crystal; system; method; remark; transition-state energy (relative to the free gas and the empty glass) [eV]; activation barrier (from the molecule's lowest state beside the bond) [eV]
hydrogenated amorphous silicon-carbon alloy (a-SiC:H) with 42 at.% H (model composition Si40C44H60); reaction Si-CH3 + H2S → Si-SH + CH4 of one molecule with one Si-CH3 bond, one reaction site selected for a low transition state, bond length 1.85 Å, 4 C on the attacked Si, 3 H and 1 Si on the leaving C, angles to that bond at C of 105°, 111° and 116°; r²SCAN on r²SCAN+rVV10 geometries; "barely checked against measurements; the glass is a bond-switching model; probably about 0.2 eV too low, to judge by coupled cluster on molecules"; 2.31; 1.84